Simulation summary

When a neutral Ti-on-Zn antisite (next to 4 Ni and 8 Zn) in Ti2NiZn5 (I4/mmm) (32-atom cell, from the pure elements) is calculated with optB86b-vdW (remark: doubtful: it includes the strain energy of another functional's geometry), the formation energy is 0.01 eV.

When neutral interstitial Ti (Tiᵢ) in TiMo₃Te₈ (P6̄m2, #187) (supercell size: 36 atoms, reference: pure elements) is calculated with DFT (LDA) (remark: doubtful: it includes the strain energy of another functional's geometry), the formation energy is 0.65 eV.